Computed values

Within PBE, a neutral As vacancy (site 1 of 6) in Al12As9SbP2 (Pm) (24-atom cell) is found to have an average displacement of first-nearest-neighbor atoms away from the defect site of -0.172 Å and a largest atomic shift in the host crystal of 0.564 Å.
The neutral Ni vacancy (V_Ni) in B1 Ni1 (No. 63) (24 atoms/cell) was studied in PBE, where its average displacement of first-nearest-neighbor atoms away from the defect site equals -0.005 Å and its largest atomic shift in the host crystal equals 0.092 Å.
A neutral Si vacancy (site 2 of 2) in IrNiSi2 (Pmn21) (32-atom cell) was studied in PBE, where its average displacement of first-nearest-neighbor atoms away from the defect site equals -0.017 Å and its largest atomic shift in the host crystal equals 0.121 Å.
Within PBE, a neutral Te vacancy in Ge2STe (Cm) (36-atom cell) is found to have an average displacement of first-nearest-neighbor atoms away from the defect site of -0.158 Å and a largest atomic shift in the host crystal of 0.596 Å.
Within PBEsol, the neutral N vacancy (V_N) in rocksalt HfN (32 atoms/cell) is found to have an average displacement of first-nearest-neighbor atoms away from the defect site of 0.003 Å and a largest atomic shift in the host crystal of 0.023 Å.
The neutral Mg vacancy (V_Mg) in Cd1 Mg2 O3 (No. 119) (30 atoms/cell) was studied in PBE, where its average displacement of first-nearest-neighbor atoms away from the defect site equals 0.360 Å and its largest atomic shift in the host crystal equals 0.371 Å.
A neutral As vacancy (next to 1 Al and 3 In) in In3AlAs4 (Pmm2) (32-atom cell) was studied in PBE, where its average displacement of first-nearest-neighbor atoms away from the defect site equals -0.205 Å and its largest atomic shift in the host crystal equals 0.497 Å.
Within r2SCAN, the neutral Si vacancy (V_Si) (site 1 of 7) in C1 Ge4 Si7 (No. 8) (36 atoms/cell) is found to have an average displacement of first-nearest-neighbor atoms away from the defect site of -0.390 Å and a largest atomic shift in the host crystal of 0.946 Å.
The neutral Pb vacancy (V_Pb) in Mg1 Pb2 S2 Se1 (No. 12) (30 atoms/cell) was studied in PBE, where its average displacement of first-nearest-neighbor atoms away from the defect site equals 0.084 Å and its largest atomic shift in the host crystal equals 0.198 Å.
Within PBEsol, a neutral Zn vacancy (site 2 of 2) in MgZn3Te4 (I-42m) (32-atom cell) is found to have an average displacement of first-nearest-neighbor atoms away from the defect site of -0.186 Å and a largest atomic shift in the host crystal of 0.199 Å.
Within PBEsol, a neutral Sb vacancy in FeSbO4 (Cmmm) (24-atom cell) is found to have an average displacement of first-nearest-neighbor atoms away from the defect site of 0.210 Å and a largest atomic shift in the host crystal of 0.249 Å.
A neutral Ga-on-Al antisite (site 3 of 5) in GaAl5P6 (P1) (48-atom cell) was studied in PBEsol, where its average displacement of first-nearest-neighbor atoms away from the defect site equals -0.004 Å and its largest atomic shift in the host crystal equals 0.005 Å.
Within PBE, the neutral O vacancy (V_O) (next to 3 Hf) in Hf1 O4 Sn1 (No. 31) (24 atoms/cell) is found to have an average displacement of first-nearest-neighbor atoms away from the defect site of 0.017 Å and a largest atomic shift in the host crystal of 0.073 Å.
Within r2SCAN, a neutral Ge antisite on the Si site (Ge_Si) (4-fold site) in ordered Ge1.5Si1.5N4 (No. 166) (28 atoms/cell) is found to have an average displacement of first-nearest-neighbor atoms away from the defect site of 0.068 Å and a largest atomic shift in the host crystal of 0.079 Å.
Within PBEsol, a neutral C antisite on the Si site (C_Si) (next to 4 Si) in C1 Si3 (No. 115) (32 atoms/cell) is found to have an average displacement of first-nearest-neighbor atoms away from the defect site of -0.312 Å and a largest atomic shift in the host crystal of 0.317 Å.
The neutral Zn vacancy (V_Zn) (site 1 of 3) in Cd1 Mg2 Se6 Zn3 (No. 156) (36 atoms/cell) was studied in PBEsol, where its average displacement of first-nearest-neighbor atoms away from the defect site equals -0.071 Å and its largest atomic shift in the host crystal equals 0.283 Å.
The neutral Se vacancy (V_Se) (site 2 of 6) in ordered Sb2S1.5Se1.5 (No. 6) (40 atoms/cell) was studied in PBE+D3(BJ), where its average displacement of first-nearest-neighbor atoms away from the defect site equals -0.119 Å and its largest atomic shift in the host crystal equals 0.368 Å.
Within PBEsol, the neutral Zn vacancy (V_Zn) (site 6 of 6) in ordered Mg0.25Zn0.75O (No. 156) (48 atoms/cell) is found to have an average displacement of first-nearest-neighbor atoms away from the defect site of 0.279 Å and a largest atomic shift in the host crystal of 0.301 Å.
Within PBEsol, the neutral Te vacancy (V_Te) in rocksalt PbTe (No. 225) (32 atoms/cell) is found to have an average displacement of first-nearest-neighbor atoms away from the defect site of -0.115 Å and a largest atomic shift in the host crystal of 0.520 Å.
The neutral Ti vacancy (V_Ti) (next to 4 C and 2 N) in C1 N1 Ti2 (No. 123) (32 atoms/cell) was studied in PBE, where its average displacement of first-nearest-neighbor atoms away from the defect site equals 0.055 Å and its largest atomic shift in the host crystal equals 0.077 Å.
The neutral Ba vacancy (V_Ba) (next to 8 Ba) in ordered Ba0.75Sr0.25 (No. 225) (32 atoms/cell) was studied in PBEsol, where its average displacement of first-nearest-neighbor atoms away from the defect site equals -0.149 Å and its largest atomic shift in the host crystal equals 0.187 Å.
A neutral Se-on-Mn antisite in MnSe (C2/m) (under +2% of biaxial strain in the (11-20) plane, 36-atom cell) was studied in PBEsol, where its average displacement of first-nearest-neighbor atoms away from the defect site equals 0.165 Å and its largest atomic shift in the host crystal equals 0.215 Å.
Within rev-vdW-DF2, a neutral Se-on-Sb antisite (site 1 of 2) in GeSb2Se4 (R3m) (28-atom cell) is found to have an average displacement of first-nearest-neighbor atoms away from the defect site of 0.079 Å and a largest atomic shift in the host crystal of 0.232 Å.
Within PBE, the neutral Hf vacancy (V_Hf) in ordered Hf0.5Zr0.25Ti0.25O2 (No. 111) (24 atoms/cell) is found to have an average displacement of first-nearest-neighbor atoms away from the defect site of 0.259 Å and a largest atomic shift in the host crystal of 0.311 Å.
The neutral Si vacancy (V_Si) (6-fold site) in Ge1 N4 Si2 (No. 74) (28 atoms/cell) was studied in PBEsol, where its average displacement of first-nearest-neighbor atoms away from the defect site equals 0.185 Å and its largest atomic shift in the host crystal equals 0.266 Å.
Within PBE+D3(BJ), the neutral I vacancy (V_I) (site 1 of 4) in I2 Pb1 (No. 186) (36 atoms/cell) is found to have an average displacement of first-nearest-neighbor atoms away from the defect site of -0.260 Å and a largest atomic shift in the host crystal of 0.268 Å.
Within PBE+D3(BJ), a neutral Se antisite on the S site (Se_S) (next to 1 Hf and 2 Sn) in Hf1 S2 Se2 Sn1 (No. 6) (24 atoms/cell) is found to have an average displacement of first-nearest-neighbor atoms away from the defect site of 0.025 Å and a largest atomic shift in the host crystal of 0.077 Å.
The neutral Al vacancy (V_Al) in ordered Ga0.75Al0.25P0.75As0.25 (No. 156) (32 atoms/cell) was studied in r2SCAN, where its average displacement of first-nearest-neighbor atoms away from the defect site equals -0.009 Å and its largest atomic shift in the host crystal equals 0.159 Å.
The neutral Si vacancy (V_Si) in 2H-SiC (No. 186) (36 atoms/cell) was studied in r2SCAN, where its average displacement of first-nearest-neighbor atoms away from the defect site equals 0.180 Å and its largest atomic shift in the host crystal equals 0.180 Å.
A neutral Au antisite on the Li site (Au_Li) (next to 4 Ge and 4 Li) in Au1 Ge1 Li2 (No. 216) (32 atoms/cell) was studied in r2SCAN, where its average displacement of first-nearest-neighbor atoms away from the defect site equals 0.000 Å and its largest atomic shift in the host crystal equals 0.083 Å.
Within r2SCAN, the neutral Nb vacancy (V_Nb) (site 1 of 3) in Mo1 Nb1 (No. 35) (24 atoms/cell) is found to have an average displacement of first-nearest-neighbor atoms away from the defect site of -0.022 Å and a largest atomic shift in the host crystal of 0.076 Å.
A neutral In antisite on the P site (In_P) (next to 2 Ga and 2 In) in ordered In0.75Ga0.25P0.5As0.5 (No. 25) (32 atoms/cell) was studied in PBEsol, where its average displacement of first-nearest-neighbor atoms away from the defect site equals 0.188 Å and its largest atomic shift in the host crystal equals 0.246 Å.